r²SCAN+rVV10 predicts that Sb5 cluster adsorbed on graphene (lowest in energy among the heaped or upright isomers) has a d_min(Sb-Sb) in the cluster of 2.80 Å, a nearest-neighbor distance to a surface C atom of 3.71 Å, a sum of the Bader charges of the cluster atoms of 0.05 e, a net spin magnetisation of the cluster by Hirshfeld partitioning of 1.0 Bohr magnetons and a binding energy of the cluster to the surface, relative to the free cluster in the same frozen geometry (positive if bound) of 0.58 eV.